DFT results

[r2SCAN meta-GGA] Ag5Cu4 (I4/mmm, No. 139) (remark: doubtful: two programs disagree under PBEsol): unit cell dimension a = 8.537 angstrom, ⟨dNN⟩ (Ag site, 12-fold coordination) = 2.772 angstrom
[GFN1-xTB (tight binding)] NbTi5C6 (P-3m1, No. 164), +1.5% uniaxial strain along [0001]: V/N = 9.4 Å3/atom